Computed values

Task: estimate the PET-OMat-S (machine-learned potential) result for a sheet of Sb2SeTe2 (+1.5% biaxial strain in its plane).
Answer: energy relative to the unstrained cell 3.065 meV/atom and mean in-plane stress, positive in tension 1.006 N/m

Task: estimate the DFT (PBE) result for Cd2AsCl in P3m1 (+2% uniaxial strain along [0001]).
Answer: energy relative to the unstrained cell 0.656 meV/atom and uniaxial stress, positive in tension 0.332 GPa

Task: estimate the DFT (PBEsol) result for YZnGaO4 in R3m (+1.6% biaxial strain in the (10-10) plane, other dimensions held).
Answer: energy relative to the unstrained cell 5.845 meV/atom and mean in-plane stress, positive in tension 5.517 GPa

Q: What does GFN1-xTB (tight binding) give for ordered Hf0.25Ti0.75N in C2/m, No. 12 (ε_biax = -1% in the (100) plane)?
A: The energy relative to the unstrained cell is 2.227 meV/atom and the mean in-plane stress, positive in tension is -4.206 GPa.

Q: What does MACE-MPA-0 (machine-learned potential) give for Ge3N4 (germanium(IV) nitride) in I-43d, No. 220 (-2.25% (110) biaxial strain, out-of-plane dimension fixed)?
A: The energy relative to the unstrained cell is 16.66 meV/atom and the mean in-plane stress, positive in tension is -10.50 GPa.

Q: What does GFN1-xTB (tight binding) give for ordered PbSe0.75Te0.25 in C2/m, No. 12 (ε_biax = +1.5% in the (100) plane)?
A: The energy relative to the unstrained cell is 3.137 meV/atom and the mean in-plane stress, positive in tension is 1.235 GPa.

Task: estimate the DFT (r2SCAN) result for Ge3Si5 in Cm (+3% biaxial strain in the (100) plane, other dimensions held).
Answer: energy relative to the unstrained cell 23.11 meV/atom and mean in-plane stress, positive in tension 5.419 GPa

Task: estimate the DFT (PBE) result for α-silicon nitride in P31c, No. 159 (-2.4% axial strain in the [11-20] direction).
Answer: energy relative to the unstrained cell 6.625 meV/atom and uniaxial stress, positive in tension -8.108 GPa

Q: What does SevenNet-0 (machine-learned potential) give for ordered Hf0.5Zr0.5N in P4/mmm, No. 123 (-1% axial strain in the [100] direction)?
A: The energy relative to the unstrained cell is 0.874 meV/atom and the uniaxial stress, positive in tension is -2.313 GPa.

Q: What does DFT (PBEsol) give for ordered W0.5Mo0.5O3 in P4mm, No. 99 (ε_biax = +1% in the (001) plane)?
A: The energy relative to the unstrained cell is 3.473 meV/atom and the mean in-plane stress, positive in tension is 4.168 GPa.

Task: estimate the MACE-MPA-0 (machine-learned potential) result for Cu6PtGa in P4/mmm (-2% biaxial strain in the (110) plane).
Answer: energy relative to the unstrained cell 6.843 meV/atom and mean in-plane stress, positive in tension -4.317 GPa

Task: estimate the PET-MAD-S 1.6+D3(BJ) (machine-learned potential) result for Ba3Cd2As4 in C2/m, No. 12 (-2.4% axial strain in the [010] direction).
Answer: energy relative to the unstrained cell 3.345 meV/atom and uniaxial stress, positive in tension -1.520 GPa

Q: What does PET-OMAD-S (machine-learned potential) give for ZnSnO3 in R32 (+2.4% biaxial strain in the (0001) plane)?
A: The energy relative to the unstrained cell is 12.65 meV/atom and the mean in-plane stress, positive in tension is 7.095 GPa.

Q: What does PET-OMAD-S (machine-learned potential) give for Hf5TiN6 in P4/mmm (-2% uniaxial strain along [100])?
A: The energy relative to the unstrained cell is 5.095 meV/atom and the uniaxial stress, positive in tension is -7.388 GPa.

Q: What does rev-vdW-DF2 give for ordered GeS0.25Se0.75 in Pm, No. 6 (-0.75% axial strain in the [010] direction)?
A: The energy relative to the unstrained cell is 0.214 meV/atom and the uniaxial stress, positive in tension is -0.418 GPa.

Q: What does MACE-MPA-0 (machine-learned potential) give for RuCo in P3m1, No. 156 (ε_biax = +1% in the (0001) plane)?
A: The energy relative to the unstrained cell is 4.003 meV/atom and the mean in-plane stress, positive in tension is 5.023 GPa.

Task: estimate the DFT (PBE) result for NbWCN in P3m1 (+2.4% biaxial strain in the (0001) plane, other dimensions held) (remark: doubtful).
Answer: energy relative to the unstrained cell 27.37 meV/atom

Q: What does PET-MAD-S 1.6 (machine-learned potential) give for elpasolite Cs2LiYCl6 in Fm-3m (-1% uniaxial strain along [110])?
A: The energy relative to the unstrained cell is 0.328 meV/atom and the uniaxial stress, positive in tension is -0.360 GPa.

Q: What does DFT (PBE) give for ordered Cs0.25Rb0.75H in Pm-3m, No. 221 (-0.75% axial strain in the [110] direction)?
A: The energy relative to the unstrained cell is 0.186 meV/atom and the uniaxial stress, positive in tension is -0.142 GPa.

Task: estimate the MACE-MPA-0 (machine-learned potential) result for ordered HgS0.5Se0.5 in P3m1, No. 156 (ε_biax = +2.4% in the (0001) plane).
Answer: energy relative to the unstrained cell 7.370 meV/atom and mean in-plane stress, positive in tension 1.674 GPa

Task: estimate the MACE-MPA-0 (machine-learned potential) result for ordered Ge0.9Si0.1 in R3m, No. 160 (-1% axial strain in the [11-20] direction).
Answer: energy relative to the unstrained cell 0.841 meV/atom and uniaxial stress, positive in tension -1.173 GPa

Q: What does GFN1-xTB (tight binding) give for In4P3As in R3m (-2% biaxial strain in the (0001) plane)?
A: The energy relative to the unstrained cell is 7.586 meV/atom and the mean in-plane stress, positive in tension is -2.272 GPa.

Task: estimate the DFT (PBEsol) result for 4H-silicon carbide (-1.6% axial strain in the [0001] direction).
Answer: energy relative to the unstrained cell 4.538 meV/atom and uniaxial stress, positive in tension -8.758 GPa

Task: estimate the rev-vdW-DF2 result for a 2D form of ZrSnS4 (+2.4% in-plane uniaxial strain perpendicular to the shortest lattice vector).
Answer: energy relative to the unstrained cell 3.759 meV/atom and uniaxial stress, positive in tension 1.248 N/m